Calculated properties

When Zn2Ti5O12 in P63mc is calculated with HSE, the calculated band gap is 2.80 eV.

We ran r²SCAN on CdAgCa₃As₂Te₂ in R3m, rhombohedral and found that its formation energy is -1.15 eV/atom.